DFT results

According to PBE+D3(BJ), InGaSSe (R3m) has a unit-cell parameter a of 3.803 angstrom, a c lattice constant of 24.01 angstrom, a ρ of 4.895 g/cm3, a mean NN distance of 2.512 angstrom and a mean layer spacing of 8.003 angstrom.
According to DFT (PBEsol), TiTaO<sub>4</sub> (I4<sub>1</sub>md) has a unit-cell parameter a of 6.682 angstrom, a c lattice constant of 5.978 angstrom, a ρ of 7.287 g/cm3, a mean NN distance of 1.989 angstrom and a shortest interatomic distance of 1.972 angstrom.
According to DFT (PBEsol), MoHf<sub>2</sub>C<sub>3</sub> (P6<sub>3</sub>mc) has a unit-cell parameter a of 3.562 angstrom and a c lattice constant of 15.61 angstrom.
According to DFT (r2SCAN), the point defect C<sub>N</sub> (site 1 of 3) in In<sub>2</sub>B<sub>3</sub>N<sub>5</sub> (Imm2) (dopant: C, 20%) has a unit-cell parameter a of 2.835 angstrom, a b lattice parameter of 14.26 angstrom, a c lattice constant of 4.526 angstrom, an average distance from the dopant site to its 3 nearest neighbors of 1.770 angstrom and an atomic volume change ΔΩ/Ω<sub>0</sub> of 1.585 %.
At the DFT (PBEsol) level, a (001) surface slab of Sr<sub>2</sub>VO<sub>4</sub> (ca. 13 Å thick) shows a unit-cell parameter a of 3.778 angstrom, a mean NN distance of 2.101 angstrom and a thickness t measured between outermost atomic centres of 10.25 angstrom.
At the DFT (PBEsol) level, Li<sub>4</sub>Ag<sub>2</sub>PbBi (R3m) shows a unit-cell parameter a of 4.711 angstrom and a c lattice constant of 23.20 angstrom.
At the DFT (r2SCAN) level, the point defect C<sub>O</sub> (4-fold site) in KNb<sub>4</sub>O<sub>5</sub>F (P4/mmm) (substituted fraction x = 1/15) shows a unit-cell parameter a of 4.162 angstrom, a c lattice constant of 8.402 angstrom, an average distance from the dopant site to its 4 nearest neighbors of 2.060 angstrom and an atomic volume change ΔΩ/Ω<sub>0</sub> of 0.359 %.
At the DFT (PBEsol) level, the point defect Co<sub>Au</sub> in LiAuO<sub>2</sub> (C2/c) (dopant: Co, 25%) shows a unit-cell parameter a of 11.07 angstrom, a b lattice parameter of 3.758 angstrom, a c lattice constant of 5.298 angstrom, an average distance from the dopant site to its 4 nearest neighbors of 1.812 angstrom and an atomic volume change ΔΩ/Ω<sub>0</sub> of -4.845 %.
At the DFT (PBEsol) level, the point defect S<sub>O</sub> in CsO<sub>2</sub> (I4/mmm) ((001)-oriented, in-plane biaxial strain of -2%, 1 of 16 sites doped) shows a unit-cell parameter a of 4.237 angstrom, a c lattice constant of 7.324 angstrom, an average nearest-neighbor distance at the doped site of 1.550 angstrom and an atomic volume change ΔΩ/Ω<sub>0</sub> of 2.292 %.
According to DFT (PBEsol), the point defect P<sub>Ge</sub> in Si<sub>2</sub>GeSn (P3m1) (substituted fraction x = 1/9) has a unit-cell parameter a of 4.044 angstrom, a c lattice constant of 6.706 angstrom, an average distance from the dopant site to its 4 nearest neighbors of 2.490 angstrom and an atomic volume change ΔΩ/Ω<sub>0</sub> of -0.618 %.
At the PBE+D3(BJ) level, the point defect Cl<sub>Se</sub> (site 1 of 3) in W<sub>3</sub>MoS<sub>5</sub>Se<sub>3</sub> (P3m1) (substituted fraction x = 1/9) shows a unit-cell parameter a of 3.187 angstrom, a c lattice constant of 24.73 angstrom, an average distance from the dopant site to its 3 nearest neighbors of 2.504 angstrom and an atomic volume change ΔΩ/Ω<sub>0</sub> of -0.653 %.
At the DFT (r2SCAN) level, TiNbCu2 (P4mm) shows a unit-cell parameter a of 3.125 angstrom, a c lattice constant of 5.973 angstrom, a ρ of 7.628 g/cm3, a mean NN distance of 2.594 angstrom and a shortest interatomic distance of 2.534 angstrom.
At the DFT (PBE) level, the point defect N<sub>O</sub> in YAuO<sub>2</sub> (P6<sub>3</sub>/mmc) ((0001)-oriented, in-plane biaxial strain of -1.5%, 1 of 16 sites doped) shows a unit-cell parameter a of 3.528 angstrom, a c lattice constant of 12.25 angstrom, an average distance from the dopant site to its 4 nearest neighbors of 2.227 angstrom and an atomic volume change ΔΩ/Ω<sub>0</sub> of 0.113 %.
At the DFT (PBEsol) level, Mg<sub>5</sub>S<sub>4</sub>Se (R3m) shows a unit-cell parameter a of 4.033 angstrom, a c lattice constant of 49.46 angstrom, a ρ of 2.350 g/cm3, a mean NN distance of 2.455 angstrom and a shortest interatomic distance of 2.446 angstrom.
At the DFT (PBEsol) level, ZrTiSi<sub>4</sub> (Amm2) shows a unit-cell parameter a of 3.607 angstrom, a b lattice parameter of 3.593 angstrom, a c lattice constant of 14.00 angstrom, a ρ of 4.601 g/cm3, a mean NN distance of 2.527 angstrom and a shortest interatomic distance of 2.401 angstrom.
At the DFT (PBEsol) level, the point defect As<sub>S</sub> in Pb<sub>4</sub>SSe<sub>3</sub> (P4/mmm) (substituted fraction x = 1/4) shows a unit-cell parameter a of 4.271 angstrom, a c lattice constant of 12.09 angstrom, an average distance from the dopant site to its 6 nearest neighbors of 2.977 angstrom and an atomic volume change ΔΩ/Ω<sub>0</sub> of -0.338 %.
At the DFT (r2SCAN) level, the point defect Si<sub>Ga</sub> in GaAlBAs<sub>3</sub> (P3m1) (substituted fraction x = 1/9) shows a unit-cell parameter a of 3.808 angstrom, a c lattice constant of 9.441 angstrom, an average distance from the dopant site to its 4 nearest neighbors of 2.354 angstrom and an atomic volume change ΔΩ/Ω<sub>0</sub> of -0.216 %.
According to DFT (PBE), the point defect F<sub>O</sub> (next to 3 Ca and 3 Sr) in Sr<sub>2</sub>CaO<sub>3</sub> (P-3m1) (biaxial ε<sub>∥</sub> = -2.4% in (0001) ({111} in cubic indices), 1/12 substitution) has a unit-cell parameter a of 3.508 angstrom, a c lattice constant of 8.958 angstrom, an average distance from the dopant site to its 6 nearest neighbors of 2.578 angstrom and an atomic volume change ΔΩ/Ω<sub>0</sub> of 0.164 %.
According to DFT (PBEsol), Ga substituting for Sn in fluorite-type PtSn2 (Fm-3m) (1 in 16) has a unit-cell parameter a of 6.425 angstrom, an average distance from the dopant site to its 4 nearest neighbors of 2.735 angstrom and an atomic volume change ΔΩ/Ω<sub>0</sub> of -1.484 %.
At the DFT (r2SCAN) level, the point defect P<sub>C</sub> (next to 2 Mo and 4 W) in WMoC (P2<sub>1</sub>2<sub>1</sub>2) (dopant: P, 12.5%) shows a unit-cell parameter a of 4.762 angstrom, a b lattice parameter of 5.321 angstrom, a c lattice constant of 6.098 angstrom, an average distance from the dopant site to its 6 nearest neighbors of 2.309 angstrom and an atomic volume change ΔΩ/Ω<sub>0</sub> of 3.624 %.
At the DFT (PBEsol) level, AgI (I4/mmm) ((001) biaxial strain, ε<sub>∥</sub> = -0.8%) shows a unit-cell parameter a of 4.198 angstrom and a c lattice constant of 6.028 angstrom.
At the DFT (PBE) level, Cu substituting for Ni (site 1 of 2) in PtNi3Si8 (P4/mmm) (1 in 6) shows a unit-cell parameter a of 3.956 angstrom, a c lattice constant of 11.04 angstrom, an average distance from the dopant site to its 8 nearest neighbors of 2.428 angstrom and an atomic volume change ΔΩ/Ω<sub>0</sub> of 1.669 %.
At the DFT (PBEsol) level, 15R-SiC shows a unit-cell parameter a of 3.084 angstrom and a c lattice constant of 37.84 angstrom. In the lab, it shows a = 3.07 Å (15R, 298 K).
According to rVV10, GeSb<sub>2</sub>SeTe<sub>3</sub> (R3m) has a unit-cell parameter a of 4.288 angstrom, a c lattice constant of 41.12 angstrom, a ρ of 5.918 g/cm3, a mean NN distance of 2.979 angstrom and a mean layer spacing of 13.71 angstrom.